* a-InGaZnO₄ (6.9 OH/nm²), band of the antisymmetric Ga-O stretch of OH bonded to Ga and W (mixed with the skeletal bend at W bonded to four F and three O; symmetric W-O stretch of OH bonded to Ga and W; one mode per cell) at the reacting site after the step O-WF5* + H2O → O-WF4(OH)* + HF (earlier: WF6 binds at O-H and loses F as HF), 1.2 nm² per periodic cell: r2SCAN+rVV10 (remark: such values missed their lab check in r2SCAN+rVV10; one small patch, and a learned potential made the glass; the product may have lower forms) harmonic wavenumber 494 cm-1, harmonic wavenumber with D in place of H 472 cm-1
* hydroxylated alpha-Al₂O₃ (0001) carrying 15.3 × 10¹⁴ bridging OH/cm², band of the rock of CH2 bonded to two C (the higher in wavenumber of 2 such; one mode per cell) at the reacting site after the step Ru(chd)(CO)3 → Ru(chd)(CO)2* + CO (chd = 1,3-cyclohexadiene), 1.4 nm² per periodic cell: r2SCAN+rVV10 (remark: such values missed their lab check in r2SCAN+rVV10; the product may have lower forms) harmonic wavenumber 1046 cm-1
* GaN, substitutional iron impurity at the gallium site next to a substitutional boron impurity at the gallium site, charge 0, C1 symmetry, local vibrational mode: the 3rd highest of 7: PBEsol at r2SCAN's lattice (remark: may lie within the host's longitudinal optical band) harmonic wavenumber 737 cm-1
* SiO₂(101) (α-cristobalite, 4.9 single silanols/nm²), band of the symmetric N-C stretch of CH3 bonded to N (3 modes per cell) at the reacting site after the step O-H* + HfCp(NMe2)3 → O-Hf(NMe2)3* + CpH, 1.6 nm² per periodic cell: r2SCAN+rVV10 (remark: such values missed their lab check in r2SCAN+rVV10; the product may have lower forms) harmonic wavenumber (intensity-weighted mean) 966 cm-1, harmonic wavenumber with D in place of H 833 cm-1
* Ru(0001) covered by a quarter monolayer of hcp-hollow O in a (2×2) structure, band of the bend of CH bonded to two C and Ru (mixed with the C-C stretch of CH bonded to two C and Ru; the highest in wavenumber of 7 such; 2 modes per cell) at the reacting site after the step RuCp2 → Ru(C5H5)* + C5H5*, 1.0 nm² per periodic cell: PBEsol (remark: such values missed their lab check in r2SCAN+rVV10; the product may have lower forms) harmonic wavenumber (intensity-weighted mean) 1395 cm-1
* bare W(110), band of the Mo-C stretch of C bonded to Mo and O (mixed with the skeletal bend at C bonded to Mo and O; 2 modes per cell) at the reacting site after the step Mo(CO)6 → Mo(CO)5* + CO*, 1.1 nm² cell: PBEsol (remark: such values missed their lab check in r2SCAN+rVV10; the product may have lower forms) harmonic wavenumber (intensity-weighted mean) 428 cm-1
* Si₀.₅Ge₀.₅(100)-(2×1) at 1 ML H coverage (one H on each dimer atom), band of the Ge-H stretch of GeH bonded to three Si (one mode per cell) at the reacting site after the step Si-H* + Hf(NEtMe)4 → Si-Hf(NEtMe)3* + HNEtMe, 1.2 nm² per periodic cell: r2SCAN+rVV10 (remark: one random arrangement of the alloy; the product may have lower forms) harmonic wavenumber 2042 cm-1, anharmonic wavenumber (Morse estimate) 1962 cm-1, harmonic wavenumber with D in place of H 1454 cm-1
* 2H-MoS₂, substitutional tantalum impurity at the molybdenum site next to a substitutional nitrogen impurity at the sulfur site, 2H polytype, at the measured lattice, charge -1, Cs symmetry, local vibrational mode: the highest of 3, mainly a stretch of Ta-N: HSE06 harmonic wavenumber 614 cm-1
* 4H-SiC, substitutional magnesium impurity at the silicon site next to a substitutional gallium impurity at the silicon site, 4H polytype, charge -1, Cs symmetry, local vibrational mode: the 2nd highest of 3, mostly of atoms other than the defect's Mg, in a phonon gap: HSE06 at r2SCAN's lattice (remark: its lab check passed, but had no case like this; the ground state's spin is unsure) harmonic wavenumber 690 cm-1
* GaP, substitutional oxygen impurity at the phosphorus site next to a substitutional oxygen impurity at the phosphorus site, charge +2, C2v symmetry, local vibrational mode: the highest of 6 found about its light atoms, shared by the defect's O and O: r²SCAN harmonic wavenumber 459 cm-1, harmonic wavenumber (64-site cell, one k-point) 462 cm-1, harmonic wavenumber (¹⁸O in place of ¹⁶O at both of the defect's O) 436 cm-1
* bare Rh(111), band of the antisymmetric Mo-Cl stretch of Cl bonded to Mo and Rh (one mode per cell) at the reacting site after the step MoCl5 → MoCl4* + Cl*, 1.0 nm² cell: rev-vdW-DF2 (remark: such values missed their lab check in r2SCAN+rVV10; the product may have lower forms) harmonic wavenumber 308 cm-1
* GaAs, substitutional lithium impurity at the gallium site, charge -2, Td symmetry, local vibrational mode: the only one, 3-fold degenerate: RPBE at r2SCAN's lattice harmonic wavenumber (64-site cell, one k-point) 472 cm-1
* MgO, substitutional boron impurity at the magnesium site, charge +1, C3v symmetry, local vibrational mode: the 3rd highest of 3: PBEsol at r2SCAN's lattice (remark: its lab check passed, but had no case like this) harmonic wavenumber 715 cm-1
* A-type La₂O₃, substitutional silicon impurity at the lanthanum site next to a substitutional nitrogen impurity at the oxygen site, charge +3, at a 4-fold site of O, C1 symmetry, local vibrational mode: the 2nd highest of 5: r²SCAN (remark: its lab check passed, but had no case like this) harmonic wavenumber 930 cm-1, harmonic wavenumber (³⁰Si in place of ²⁸Si at the defect's Si) 916 cm-1
* bare Ir(111), band of the Ir-C stretch of CH3 bonded to Ir (one mode per cell) at the reacting site after the step GaMe3 → GaMe2* + Me*, 1.0 nm² cell: r2SCAN+rVV10 (remark: such values missed their lab check in r2SCAN+rVV10; the product may have lower forms) harmonic wavenumber 501 cm-1, harmonic wavenumber with D in place of H 464 cm-1
* (2×1)-reconstructed Si(100) surface with each dimer atom capped by a single H, band of the C-H stretch of CH bonded to two C and Hf (8 modes per cell) at the reacting site after the step Si-H* + Hf(MeCp)2Me(OMe) → Si-Hf(MeCp)2(OMe)* + CH4, 1.2 nm² per periodic cell: rev-vdW-DF2 (remark: the product may have lower forms) harmonic wavenumber (intensity-weighted mean) 3135 cm-1
* diamond-cubic Ge in Fd-3m, Bi on Ge's site next to N on Ge's site, at the measured lattice, charge 0, C3v symmetry, local vibrational mode: the only one, 2-fold degenerate: r²SCAN harmonic wavenumber 549 cm-1, harmonic wavenumber (64-site cell, one k-point) 564 cm-1, harmonic wavenumber (¹⁵N in place of ¹⁴N at the defect's N) 532 cm-1
* bare molybdenum (110) substrate, band of the symmetric C-H stretch of CH3 bonded to Si (one mode per cell) at the reacting site before the step Cl* + SiMe3* → SiMe3Cl (earlier: SiMe3Cl dissociates at its bond to Cl), 1.1 nm² per periodic cell: rev-vdW-DF2 (remark: such values missed their lab check in r2SCAN+rVV10) harmonic wavenumber 2912 cm-1
* hydroxylated m-HfO₂(-111) (2.3 terminal OH and 2.3 μ-OH per nm²), band of the O-H stretch of weakly hydrogen-bonded OH bonded to Hf (2 modes per cell) at the reacting site after the step Mo(CO)6 → Mo(CO)5* + CO, 1.3 nm² per periodic cell: rev-vdW-DF2 (remark: such values missed their lab check in r2SCAN+rVV10; the product may have lower forms) harmonic wavenumber (intensity-weighted mean) 3672 cm-1
* ZnO, substitutional aluminum impurity at the zinc site next to a substitutional silver impurity at the zinc site, charge +1, C1 symmetry, local vibrational mode: the 2nd highest of 8, mainly a stretch of O-Al: RPBE at r2SCAN's lattice (remark: its lab check passed, but had no case like this) harmonic wavenumber 693 cm-1
* ZrSiO4 in I41/amd, P on Si's site next to interstitial H, charge 0, Cs symmetry, local vibrational mode: the 5th highest of 5, in a phonon gap: r²SCAN (remark: its lab check passed, but had no case like this) harmonic wavenumber 740 cm-1
* β-Si₃N₄(0001) with 6.0 NH₂/nm² and 6.0 NH/nm², band of the rock of NH2 bonded to Si (mixed with the wag of NH2 bonded to Hf and Si; the higher in wavenumber of 2 such; 2 modes per cell) at the reacting site after the step N-H* + HfBr4 → N-HfBr3* + HBr, 1.5 nm² per periodic cell: PBEsol (remark: such values missed their lab check in r2SCAN+rVV10; the product may have lower forms) harmonic wavenumber (intensity-weighted mean) 869 cm-1
* β-Ga2O3 in C2/m, Be on Ga's site next to Si on Ga's site, charge 0, at a 4-fold site of Ga, C1 symmetry, local vibrational mode: the 3rd highest of 4: HSE06 at r2SCAN's lattice (remark: its lab check passed, but had no case like this; may lie within the host's longitudinal optical band) harmonic wavenumber 837 cm-1
* bromellite (BeO), substitutional boron impurity at the beryllium site next to a substitutional boron impurity at the beryllium site, charge -1, C1 symmetry, local vibrational mode: the only one, shared by the defect's B and B: r²SCAN (remark: its lab check passed, but had no case like this) harmonic wavenumber 1225 cm-1, harmonic wavenumber (¹⁰B in place of ¹¹B at both of the defect's B) 1279 cm-1
* bixbyite In2O3 in Ia-3, Ti on In's site next to interstitial O, charge -1, C1 symmetry, local vibrational mode: the highest of 4: HSE06 at r2SCAN's lattice (remark: its lab check passed, but had no case like this) harmonic wavenumber 833 cm-1
* AlN(10-10) slab with a single H adsorbed on every top-layer N and a single NH₂ on every top-layer Al, band of the rock of CH3 bonded to N (mixed with the antisymmetric N-C stretch of CH3 bonded to N; the 3rd highest in wavenumber of 3 such; 6 modes per cell) at the reacting site after the step N-H* + Hf(NMe2)4 → N-Hf(NMe2)3* + HNMe2, 0.9 nm² per periodic cell: PBEsol (remark: the product may have lower forms) harmonic wavenumber (intensity-weighted mean) 1042 cm-1
* hydroxylated (-111) surface of monoclinic ZrO₂ with 4.5 bridging OH groups per nm², band of the antisymmetric Hf-O stretch of O bonded to Hf and Zr (mixed with the Zr-O stretch of O bonded to Hf and Zr; antisymmetric Zr-O stretch of O bonded to Hf and three Zr; 2 modes per cell) at the reacting site after the step O-H* + O-HfCl3* → (O)2HfCl2* + HCl (earlier: HfCl4 binds at O-H and loses Cl as HCl), 1.3 nm² per periodic cell: PBEsol (remark: such values missed their lab check in r2SCAN+rVV10; the product may have lower forms; less sure, as it couples to atoms that were held) harmonic wavenumber (intensity-weighted mean) 544 cm-1
* zinc-blende ZnS, interstitial hydrogen atom next to a substitutional silver impurity at the zinc site, charge 0, C3v symmetry, local vibrational mode: the 3rd highest of 4, mostly of atoms other than the defect's H, 2-fold degenerate, in a phonon gap: PBEsol at r2SCAN's lattice (remark: its lab check passed, but had no case like this) harmonic wavenumber (64-site cell, one k-point) 258 cm-1
* bare Al(111), band of the Al-F stretch of F bonded to two Al (one mode per cell) at the reacting site after the step MoF6 → MoF5* + F*, 1.1 nm² cell: PBEsol (remark: such values missed their lab check in r2SCAN+rVV10; the product may have lower forms) harmonic wavenumber 467 cm-1
* C in Fd-3m, S on C's site next to interstitial H, charge 0, Cs symmetry, local vibrational mode: the 3rd highest of 3, a bend or wag of H across its bond to S: PBEsol at r2SCAN's lattice harmonic wavenumber 1771 cm-1
* bare platinum (111) substrate, band of the Mo-O stretch of O bonded to Mo and Pt (one mode per cell) at the reacting site after the step MoO2Cl2 → MoO2Cl* + Cl*, 1.1 nm² per periodic cell: r2SCAN+rVV10 (remark: such values missed their lab check in r2SCAN+rVV10; the product may have lower forms) harmonic wavenumber 798 cm-1
* ordered Hf₀.₅Zr₀.₅O₂ in Pc, interstitial hydrogen atom next to an interstitial hydrogen atom, polar orthorhombic phase, Hf and Zr in alternate (001) planes, charge -2, C1 symmetry, local vibrational mode: the 3rd highest of 6: RPBE at r2SCAN's lattice harmonic wavenumber (96-site cell, one k-point) 1340 cm-1